{"formula": "Ir₂CaP₂", "sg": "P3₂21, No. 154", "xc": "AMSET without the carriers' screening of phonons (r2SCAN's bands fitted to HSE06's, with spin-orbit coupling)", "n-type carrier mobility at 600 K computed with AMSET [cm2/V·s]": 30, "maximum n-type power factor at 600 K (AMSET) [μW/(cm K²)]": 74.2, "S (AMSET, n_e = 10¹⁹ cm⁻³, T = 600 K) [uV/K]": -493, "maximum n-type thermoelectric figure of merit at 600 K for an assumed κ_L": 1.65, "AMSET-calculated n-type mobility at 600 K along the axis with the second-highest mobility [cm2/V·s]": 29, "electron POP scattering rate at 600 K (undoped crystal) [per ps]": 43.4}
{"formula": "Li₂SiSe₃", "sg": "Cmc2₁, No. 36", "xc": "AMSET without the carriers' screening of phonons (r2SCAN's bands fitted to HSE06's, with spin-orbit coupling)", "n-type carrier mobility at 600 K computed with AMSET [cm2/V·s]": 12, "maximum n-type power factor at 600 K (AMSET) [μW/(cm K²)]": 6.5, "S (AMSET, n_e = 10¹⁹ cm⁻³, T = 600 K) [uV/K]": -411, "maximum n-type thermoelectric figure of merit at 600 K for an assumed κ_L": 0.34, "AMSET-calculated n-type mobility at 600 K along the axis with the second-highest mobility [cm2/V·s]": 11, "electron POP scattering rate at 600 K (undoped crystal) [per ps]": 181.6}
{"formula": "TaCuRb₂Te₄", "sg": "Fddd, No. 70", "case": "temperature: 600, bands: hse06, carriers: electrons, doping: 19", "xc": "AMSET without the carriers' screening of phonons (r2SCAN's bands fitted to HSE06's, with spin-orbit coupling)", "n-type carrier mobility at 600 K computed with AMSET [cm2/V·s]": 2, "AMSET-calculated n-type mobility at 600 K along the axis with the second-highest mobility [cm2/V·s]": 1, "fraction of electron scattering due to polar phonons in the pure crystal at 600 K [%]": 98, "electron POP scattering rate at 600 K (undoped crystal) [per ps]": 504.9, "electron drift mobility μ computed using AMSET at a carrier density of 10¹⁹ cm⁻³ and 600 K [cm2/V·s]": 1, "n-type electrical conductivity from AMSET at a carrier density of 10¹⁹ cm⁻³ and T = 600 K [S/cm]": 2}
{"formula": "GaInZn₂O₅", "sg": "P6₃/mmc, No. 194", "xc": "AMSET without the carriers' screening of phonons (r2SCAN's bands fitted to HSE06's, with spin-orbit coupling)", "n-type carrier mobility at 600 K computed with AMSET [cm2/V·s]": 42, "maximum n-type power factor at 600 K (AMSET) [μW/(cm K²)]": 2.5, "S (AMSET, n_e = 10¹⁹ cm⁻³, T = 600 K) [uV/K]": -196, "maximum n-type thermoelectric figure of merit at 600 K for an assumed κ_L": 0.12, "AMSET-calculated n-type mobility at 600 K along the axis with the second-highest mobility [cm2/V·s]": 42, "electron POP scattering rate at 600 K (undoped crystal) [per ps]": 152.8}